Formula & Symmetry & Case & Theory & Volume [Å³ per atom] \\
\hline
Sc$_{3}$AlN$_{4}$ & #221 & at 4 gigapascals & HSE06 & 10.5 \\
Rb$_{2}$MoCl$_{4}$Br$_{2}$ & #139 & - & LDA & 25.8 \\
ZrTi$_{2}$Ni$_{3}$Si$_{3}$ & #156 & (0001) in-plane biaxial strain of +1.5% & r2SCAN & 15.2 \\
Hf3PtSe8 & P-3m1 & +0.8% biaxial strain in the (0001) plane & r²SCAN+D3(BJ) & 24.6 \\
CaCu2SiS4 & I-42m & - & r2SCAN & 19.6 \\
NbV3Ni8 & Immm & +0.5% biaxial strain in the (001) plane & CHGNet 0.3.0 (machine-learned potential) & 12.0 \\
BaSrPb$_{4}$Te$_{6}$ & #12 & - & PBEsol & 35.4 \\
RaAlInBr$_{6}$ & #146 & - & r²SCAN+D3(BJ)-ATM+SOC & 39.0 \\